Computed values

alpha-V2O5 [Pmmn], (100) surface, 5.3 Å film by hybrid DFT (HSE06) => specific surface energy 0.2 J m⁻²
Hf6In2N [P-3m1], (0001)-oriented surface, film thickness 10.2 Å by DFT (r2SCAN) => specific surface energy 1.9 J m⁻²
CoAl3 [P63/mmc], (0001)-oriented surface, film thickness 7.5 Å by DFT-PBEsol => specific surface energy 1.7 J m⁻²
TaCoAl2 [P4/mmm], (110)-oriented surface, film thickness 10.0 Å by PET-OMat-S (machine-learned potential) => specific surface energy 2.0 J m⁻²
Zn3In [Cmcm], (110)-oriented surface, film thickness 9.7 Å by hybrid DFT (HSE06) (remark: doubtful: it includes the strain energy of another functional's geometry) => specific surface energy 0.6 J m⁻²
CdInAsS [R3m], (11-20)-oriented surface, film thickness 10.6 Å by hybrid DFT (HSE06) => specific surface energy 0.4 J m⁻²
Mg2GaAl2 [P2/m], (001) surface, 13.8 Å film by MS-B86bl => specific surface energy 1.0 J m⁻²
Nb2CuCS2 [P3m1], (11-20) surface, 10.0 Å film by SevenNet-0 (machine-learned potential) => specific surface energy 0.9 J m⁻²
YPd4Sb2 [P42/mnm], (001)-oriented surface, film thickness 10.8 Å by DFT (r2SCAN) => specific surface energy 1.2 J m⁻²
TaAlSi [P3212], (0001)-oriented surface, film thickness 9.0 Å by PET-OMAD-S (machine-learned potential) => specific surface energy 2.2 J m⁻²
KMnSbI6 [P312], (11-20) surface, 11.3 Å film by DFT-PBEsol => specific surface energy 0.1 J m⁻²
V4InGaC2 [P-6m2], (11-20)-oriented surface, film thickness 4.4 Å by DFT (r2SCAN) => specific surface energy 2.3 J m⁻²
SrGe2 [R-3m], (11-20) surface, 6.2 Å film by PBEsol+D3(BJ) (remark: doubtful: it includes the strain energy of another functional's geometry) => specific surface energy 1.0 J m⁻²
InTeS [Cmcm], (100)-oriented surface, film thickness 7.8 Å by SevenNet-0 (machine-learned potential) => specific surface energy 0.4 J m⁻²
Ga4AlN3P2 [C2], (100)-oriented surface, film thickness 3.8 Å by HISS (remark: doubtful: it includes the strain energy of another functional's geometry) => specific surface energy 1.8 J m⁻²
TiRuRhAl [F-43m], (110) surface, 4.3 Å film by hybrid DFT (HSE06) (remark: doubtful: it includes the strain energy of another functional's geometry) => specific surface energy 2.7 J m⁻²
BiTeS [C2/m], (001) surface, 22.5 Å film by DFT-PBEsol (remark: doubtful: the k-mesh, or the interpolation on it, may be too coarse) => specific surface energy 0.3 J m⁻²
SrPt2CuGa [I-4m2], (100)-oriented surface, film thickness 6.3 Å by DFT (r2SCAN) => specific surface energy 1.1 J m⁻²
Ba3GeO [Pnma], (100) surface, 15.1 Å film by DFT (r2SCAN) => specific surface energy 0.5 J m⁻²
In4GeS3 [I4/mmm], (100)-oriented surface, film thickness 13.9 Å by PET-MAD-S 1.6 (machine-learned potential) => specific surface energy 0.3 J m⁻²
Hf2Ta2C3 [C2/m], (001)-oriented surface, film thickness 5.3 Å by DFT-PBEsol => specific surface energy 2.8 J m⁻²
Nb4MoGe3 [I4/mcm], (101) surface, 6.8 Å film by SevenNet-0 (machine-learned potential) => specific surface energy 1.7 J m⁻²
Fe3Al5 [P4/mmm], (110)-oriented surface, film thickness 8.3 Å by PET-OMat-S (machine-learned potential) => specific surface energy 1.8 J m⁻²
Zr2IrP [P21/m], (010) surface, 7.6 Å film by rev-vdW-DF2 (remark: doubtful: it includes the strain energy of another functional's geometry) => specific surface energy 2.0 J m⁻²